Q: What does optB88-vdW on rev-vdW-DF2 geometries give for an ordered monolayer of the sulfonic acid C12H26O3S (R-SO3H → RSO3* + H*, R = dodecyl, H* on a surface anion) on bare SnO2(110) in the rutile structure (2.33 × 10¹⁴ molecules/cm², 1 per cell) (remark: this kind of calculation missed its lab check; sensitive to the slab's thickness; such changes were mostly too negative)?
A: The coating-induced vacuum level shift without band bending is -1.22 eV.

Q: What does PBEsol on HSE06 geometries give for the zinc-manganese pair (Zn_Ga–Mn_Ga) in wurtzite gallium mononitride (charge 0, spin 3/2, about Cs symmetry, nucleus: Ga with 4 N at 1.91 to 2.00 Å, 3.2 Å from the atom with the most spin, mean of 2 alike)?
A: The ⁶⁹Ga quadrupole coupling constant is 16.0 MHz and the N↑ − N↓ in the atom's Voronoi cell is 0.013 electrons.

Task: estimate the BEEF-vdW on rev-vdW-DF2 geometries result for an ordered monolayer of the amine C8H19N (R-NH2 → RNH2*, R = octyl) on pristine (111) facet of Ag (remark: not checked against measurements; a small difference, which magnifies errors; at one density or more, not every molecule is bonded to the surface).
Answer: reaction energy per additional molecule as coverage goes from 3.97 to 4.63 nm⁻² (negative if favourable) -0.4 eV and reaction energy per additional molecule as coverage goes from 4.63 to 5.56 nm⁻² (negative if favourable) -0.9 eV

Q: What does r2SCAN-D4//ωB97X-D3(BJ) give for the gas-phase dissociative ionization e⁻ + Zr(OMe)4(SMe2) → Zr(OMe)3(SMe2)⁺ + OCH3 + 2 e⁻ (remark: not checked against measurements)?
A: The thermodynamic threshold (T = 0 K) is 8.94 eV.

Task: estimate the r2SCAN-D4//ωB97X-D3(BJ) result for the pre-reaction complex of the gas-phase oxidative addition PtCl2(CO) + SiHCl3 → PtH(SiCl3)Cl2(CO) (multiplicity: singlet) (remark: not checked against measurements).
Answer: H − H(separated reactants) at 298 K -64.4 kJ mol⁻¹

Q: What does RPBE give for an individual V atom on the (100) surface of W (remark: the same calculation in r2SCAN+rVV10 missed its lab check on metal adatoms)?
A: The adsorption energy relative to the free atom (negative = bound) is -5.009 eV.

Q: What does HSE06 on r2SCAN geometries give for an O atom (neighbours In at 2.00 Å (which has 5 O), In at 2.04 Å (5 O), In at 2.10 Å (5 O); 2.44 Å from the defect) at an O vacancy holding two H (charge 0; as two H on metals; the missing O was bonded to 1 In, 1 Ga and 2 Zn; nearest metals Ga at 1.6 Å, Zn at 1.9 Å, In at 2.5 Å, Zn at 2.7 Å and Zn at 3.4 Å) in amorphous indium gallium zinc oxide with an atomic ratio of In:Ga:Zn = 4:2:3 (remark: such values missed their lab check; a learned potential made the glass)?
A: The C_Q(¹⁷O) is 5.90 MHz and the EFG tensor asymmetry is 0.48.

Task: estimate the r2SCAN result for an O atom (bonded to 1 Ga and 3 Zn; 3.96 Å from the defect) at an O vacancy holding one H (charge -1; as H on metal; the missing O was bonded to 2 Ga and 1 Zn; nearest metals Ga at 1.8 Å, Ga at 1.8 Å, Zn at 2.4 Å, Zn at 3.0 Å and Zn at 3.3 Å) in amorphous Ga-Zn-O with Ga:Zn = 1:1 (remark: such values missed their lab check; a learned potential made the glass; metals trap two of the electrons).
Answer: C_Q(¹⁷O) 2.55 MHz and EFG tensor asymmetry 0.61

Task: estimate the r2SCAN on HSE06 geometries result for oxygen-site tellurium in c-diindium trioxide (charge +1, spin 1/2, about C1 symmetry, nucleus: In with 6 O at 2.12 to 2.25 Å, 4.24 Å from the atom with the most spin) (remark: this charge is never the stable one; the isotropic part lacks core polarization).
Answer: indium-115 isotropic HFC constant 111 MHz and anisotropic ¹¹⁵In hyperfine interaction constant b (A∥ = a + 2b) 5.64 MHz

Task: estimate the ωB97M-V/C-PCM//B3LYP-D4 result for the reaction of H3O⁺(aq) with the SiGe model cluster Ge(OH)3-SiH3 that hydrolyzes the Ge–Si bond (1 M etchant, +3 explicit H2O, dissociative route) (remark: this method missed its lab check; probably too high, as the hydronium must stay beside the bond; ωB97M-V's barriers for Ge and SiGe are far above those from measured etch rates).
Answer: Δ‡G at 25 °C (greatest increase from the reactants or any preceding local minimum) 229.7 kJ mol⁻¹ and log₁₀(k_TST/s⁻¹) per bond (25 °C, [etchant] = 1 M) -27.4

Task: estimate the HISS result for zirconium-site technetium in baddeleyite (zirconium(IV) oxide) (net magnetization 0 μB (q = +3), 1 μB (q = +2)) (remark: such values missed their lab check).
Answer: PL band width W(0 K) for electron capture by the +3 state 0.56 eV

Q: What does LDA give for polar orthorhombic (Pca21) ZrO2 with Mg on 3.12% of the cation sites, compensating vacancies on 1.56% of the O sites and uncompensated vacancies on 3.12% of the O sites (stress-free, one quasi-random Zr31MgO61 cell, uniform polarization reversal with the polar and spacer layers swapping roles) (remark: not checked against measurements)?
A: The polarisation switching barrier is 34.8 meV per formula unit, the energy of the switched state relative to the initial state, with the dopant sites unchanged is 29.0 meV per formula unit and the Psp (half the switching charge along c) is 49.4 μC/cm2.